Simulation summary

zinc silicon nitride (R3m, rhombohedral), -2.4% biaxial strain in the (0001) plane
functional: DFT-PBEsol
V/N: 10.1 A^3/atom

Mn2BiScO6 (R3, rhombohedral), +3.6% uniaxial strain along [0001], other dimensions held
functional: PBE0
calculated band gap: 1.54 eV

MgY (Pm-3m, cubic), on the lattice of YZn
functional: DFT-PBE
calculated band gap: 0.00 eV

ZrHfS2Se2, 2D slab, -0.75% biaxial strain in its plane
functional: DFT-PBE
mean distance to the closest neighbouring atom: 2.599 Å
out-of-plane distance between the outermost atoms: 3.263 Å
minimum distance from Zr to its nearest neighbors: 2.573 Å
distance from Zr to its farthest first-shell neighbor: 2.700 Å

CrZr4C2N3 (I4/mmm, tetragonal), on the lattice of Zr4TiC2N3
functional: SCAN
magnetic moment: 0.05 μB per atom

SnNaP (P4/nmm, tetragonal), on the lattice of NaZnP
functional: DFT-r2SCAN
density of states within about 0.2 eV of the Fermi energy: 0.660 states/eV per atom

Hf8O13 (R-3, rhombohedral), on the lattice of Ti8O13
functional: DFT-PBE
mean distance to the closest neighbouring atom: 1.970 Å
mean first-shell distance at the Hf site: 2.049 Å

CoRu (P3m1, trigonal)
functional: r2SCAN+rVV10
calculated band gap: 0.00 eV